Computed values

formula, space group, case, method, remark, result, measured
SnHgS₂, R-3m, -, r2SCAN, -, hole effective mass (harmonic mean over directions) 0.717 m_0, -
VCrMnGe, F-43m, "(110) surface, 8.1 Å film", PBEsol, doubtful, vacuum work function 4.7 eV, -
ordered Ag₂Cu₂TiSe₀.₅S₃.₅, Cm, two widely spaced dopants, vdW-DF3-opt1, doubtful: it includes the strain energy of another functional's geometry, E(pair) − E(isolated defects) -0.008 eV, -
hafnium dioxide(1 0 0) surface, Pmn2₁, d_slab = 3.4 Å, r2SCAN, -, E_vac − E_CBM 2.9 eV, HfO2 (phase not stated): electron affinity 2.7 eV
Cs2AgAuF6, I4/mmm, -, PBEsol, -, electron band mass 0.39 m_0, -
LaAl3O6, C2/c, "(001) surface, 8.2 Å film", HSE06, -, valence band maximum below the vacuum level 6.9 eV, -
TaPt9Cu2, P4/mmm, "neutral Pt vacancy (site 1 of 4), 24-atom cell, from the pure elements", PBEsol, -, formation energy E_f 1.8 eV, -
Li₂HfBr₆, P-31m, "2D slab, 1 monolayer", SevenNet-0+D3(BJ) (machine-learned potential), -, E_f -1.7 eV/atom, -
Ga₁₆RhSe₁₅, P3m1, -, r2SCAN, -, computed widest gap in the density of states around E_F 1.085 eV; computed HOMO-LUMO gap 0.000 eV, -
Zr₂AlN, R-3m, "neutral Al on the Zr site, relative to the pure elements, supercell of 52 atoms", optB88-vdW, doubtful: it includes the strain energy of another functional's geometry, formation energy E_f 1.9 eV, -
MgZr₃Ir₂NiGa₂, Amm2, -, PBEsol, -, mean atomic volume 17 Å3/atom, -
Ti₂HfMoC₄(0 1 0) surface, C2/m, d_slab = 7.7 Å, r²SCAN+SOC, doubtful: it includes the strain energy of another functional's geometry, surface formation energy 3.3 J m⁻², -
ordered Cs₁.₅Rb₀.₅KSb(11-20) surface, P3m1, d_slab = 12.3 Å, sX-LDA, doubtful, computed bandgap energy 0.2 eV, -
Ni₃Cu₂(10-11) surface, R-3m, d_slab = 6.4 Å, PBEsol, -, surface formation energy 2.4 J m⁻², -
Mg5YAg6, P2/m, "(001) surface, 7.1 Å film", PET-OMat-S (machine-learned potential), -, surface formation energy 0.7 J m⁻², -
MgIr₄(1 1 0) surface, I4/m, d_slab = 8.6 Å, PBEsol, -, density of electronic states g(E) within roughly 0.2 eV on either side of the Fermi level 0.998 states/eV per atom, -
VSe2, P63/mmc, "Sb substituting for Se (site 1 of 2), 12.5% Sb", LDA, -, density of electronic states g(E) within roughly 0.4 eV on either side of the Fermi level 0.677 states/eV per atom; near-E_F spin polarization -3.75 %; total spin moment m_s of the cell 2.192 μB; max. atomic spin moment m_s 0.688 μB, -
Sr₃ZnPtO₆, R-3c, "Rh replacing Pt, sublattice concentration 1/4", PBEsol, -, total spin moment m_s of the cell 1 μB; max. atomic spin moment m_s 0.441 μB, -
HfZrCGe, P-6m2, -, r2SCAN, -, unit-cell edge length a 3.315 Å; lattice parameter c 13.61 Å, -
ordered Sc₂Se₁.₅S₁.₅, C2/m, -, rev-vdW-DF2, doubtful, electron band mass 0.70 m_0, -
TiRuCoAl, F-43m, -, SevenNet-0 (machine-learned potential), -, bulk elastic modulus 209 GPa, -
Pt₂Cu₃Al₄, P2/m, -, MS-PBEl, -, density of electronic states g(E) within roughly 0.4 eV on either side of the Fermi level 0.342 states/eV per atom, -
Mo₂Ir₃Rh₃, P-6m2, "neutral N interstitial defect, periodic cell with 24 atoms", r2SCAN, -, density of electronic states g(E) within roughly 0.4 eV on either side of the Fermi level 0.742 states/eV per atom, -
Rb₂Cd₂SSe₂(1 1 0) surface, C2/m, d_slab = 8.1 Å, HISS, -, computed lowest direct band-gap energy E_dir 3.066 eV, -
IrAg2CuAl4, P3m1, "Au substituting for Ir, 1 in 4", MACE-MPA-0 (machine-learned potential), -, energy of substitution 1.0 eV, -
Hf3Ti2S10, C2/m, "sheet, 1 layer", BEEF-vdW, -, E_vac − E_CBM 5.9 eV, -
Hf₂CoAu(0 1 0) surface, P2₁/m, d_slab = 8.3 Å, HSEsol, -, density of electronic states g(E) within roughly 0.2 eV on either side of the Fermi level 0.542 states/eV per atom, -
ScTi₂PtN(1 0 0) surface, I4/mcm, d_slab = 8.5 Å, r²SCAN+SOC, doubtful: it includes the strain energy of another functional's geometry, surface formation energy 2.1 J m⁻², -
HfTaB₄, P6/mmm, -, r2SCAN, doubtful, density of electronic states g(E) within roughly 0.4 eV on either side of the Fermi level 0.228 states/eV per atom, -
Pr₂NBi(1 0 0) surface, P4/nmm, d_slab = 4.6 Å, EV93, -, valence band maximum below the vacuum level 2.5 eV, -
HfIrCoIn, Imm2, -, r2SCAN, -, density of electronic states g(E) within roughly 0.4 eV on either side of the Fermi level 0.320 states/eV per atom; near-E_F spin polarization 58.31 %; Hill shear modulus 77.54 GPa; E_VRH 203.5 GPa; max. atomic spin moment m_s 1.380 μB; Poisson's ratio (Voigt–Reuss–Hill average) 0.312, -
ilmenite-type magnesium metagermanate, R-3, "Cu replacing Mg, sublattice concentration 1/8", r2SCAN, -, unit-cell edge length a 4.943 Å; lattice parameter c 13.76 Å; mean dopant–neighbour distance over the 6 closest atoms 2.115 Å; change in average atomic volume 0.110 %, -